{"compound": "HfSi3O8", "space_group": "P2/m", "method": "MACE-MPA-0 (machine-learned potential)", "V/N [Å³/atom]": 9.1}